{"compound": "Ti substituting for Al at the coincidence interface of Al3Sc(111) with two sheets of graphene", "system": "ground-state site, one solute per 0.87 nm², 3:16 surface-cell ratio, relative rotation 30°, graphene under 1.8% and 1.8% strain", "method": "r²SCAN+rVV10", "remark": "an idealized interface, with no sites tried inside the graphene", "shortest Ti-Al distance from the solute [Å]": 2.85, "shortest Ti-Sc distance from the solute [Å]": 2.88, "Bader charge of the Ti solute [e]": 0.68, "Hirshfeld magnetic moment of the Ti solute [μB]": 1.22, "Voronoi volume of the Ti solute [Å³]": 17.2}